Calculated properties

With r²SCAN, we obtain for Sn₄CdS₂Se₃ (R3m) (remark: without LO-TO splitting) a highest zone-center phonon of 315 cm⁻¹.
With HSE, we obtain for Mn₂Sc₃Mg (P4/mmm) (remark: doubtful: it relaxed to a cell whose proportions differ from the given one's by over 8%; without LO-TO splitting) a highest zone-center phonon of 255 cm⁻¹.
Calculations on Mo₃NiSe₈ (R3̄) with r²SCAN (remark: doubtful; without LO-TO splitting) yield a highest zone-center phonon of 227 cm⁻¹.
With GGA-PBEsol, we obtain for SrCu (Cmcm) (remark: without LO-TO splitting) a highest zone-center phonon of 172 cm⁻¹.
With r²SCAN, we obtain for NiLaGe (I4₁md) (remark: without LO-TO splitting) a highest zone-center phonon of 232 cm⁻¹.
With HSE, we obtain for KCaBr3 (Cmcm) (-2.25% biaxial strain in the (001) plane) (remark: without LO-TO splitting) a highest zone-center phonon of 218 cm⁻¹.
With PET-MAD-S 1.6 (machine-learned potential), we obtain for SbSO (I4/mmm) (uniaxial [110] strain of -2%) (remark: without LO-TO splitting) a highest zone-center phonon of 536 cm⁻¹.
With HSE, we obtain for AuNi₂Pt₃ (P4/mmm) (at p = 5 GPa) (remark: doubtful; without LO-TO splitting) a highest zone-center phonon of 261 cm⁻¹.
Calculations on Rh3Zn2In (P4/mmm) with PET-OMat-S (machine-learned potential) (remark: without LO-TO splitting) yield a highest zone-center phonon of 207 cm⁻¹.
With BEEF-vdW, we obtain for AuAsS₂ (Pm) (at the lattice parameters of AuPS₂) (remark: without LO-TO splitting) a highest zone-center phonon of 422 cm⁻¹.
Calculations on Mo₂YLaN₆ (Pm) ([001] axis strained by +2.4%, remaining dimensions unchanged) with GGA-PBEsol (remark: without LO-TO splitting) yield a highest zone-center phonon of 922 cm⁻¹.
With optB86b-vdW, we obtain for Al₂Mg₂S₃Te₂ (P3̄m1) (remark: without LO-TO splitting) a highest zone-center phonon of 550 cm⁻¹.
Calculations on MnSn4 (Im-3m) with r²SCAN (remark: without LO-TO splitting) yield a highest zone-center phonon of 225 cm⁻¹.
With HSE, we obtain for cobalt disilicide (I4/mcm) (remark: without LO-TO splitting) a highest zone-center phonon of 444 cm⁻¹.
With HSE, we obtain for AlGa₃As₃Sb (Amm2) (remark: without LO-TO splitting) a highest zone-center phonon of 342 cm⁻¹.
Calculations on PbTe₃ (P4/mmm) with r²SCAN (remark: without LO-TO splitting) yield a highest zone-center phonon of 126 cm⁻¹.